Calculated properties

bixbyite In2O3 (space group Ia-3), Ti on In's site next to interstitial O, charge +2, spin 1/2, on the In site with 6 O at a mean 2.19 Å, about C1 symmetry, nucleus: In with 6 O at 2.10 to 2.31 Å, 4.52 Å from the atom with the most spin by PBEsol on HSE06 geometries → e²Qq/h of ¹¹⁵In 194 MHz, spin-up minus spin-down electron count in the atom's Voronoi cell -0.001 electrons
InGaZnO4 (space group P2/m), Li on Zn's site next to interstitial F, Ga and Zn ordered in rows, charge +1, spin 3/2, about C1 symmetry, nucleus: In with 6 O at 2.15 to 2.25 Å, 5.08 Å from the atom with the most spin by HSE06 hybrid DFT → e²Qq/h of ¹¹⁵In 198 MHz, EFG asymmetry parameter η 0.62, spin-up minus spin-down electron count in the atom's Voronoi cell -0.001 electrons
monoclinic hafnium(IV) oxide (space group No. 14), In–Li complex (In(Hf)–Li(i)), charge -1, spin 1/2, about C1 symmetry, nucleus: In with 7 O at 2.14 to 2.42 Å and 1 Li at 2.42 Å, part of the defect, 4.95 Å from the atom with the most spin by DD-PBE0 on HSE06 geometries (remark: this charge is never the stable one) → e²Qq/h of ¹¹⁵In 87.7 MHz, spin-up minus spin-down electron count in the atom's Voronoi cell 0.000 electrons